Computed values

[r2SCAN+rVV10 with HSE06 band edges] 2H-tungsten disulfide (P6₃/mmc), S-site I (IS) (remark: such peaks were too low in GaN; this method missed its lab check on levels): luminescence peak if a centre of charge 0 captures a hole radiatively = 1.11 eV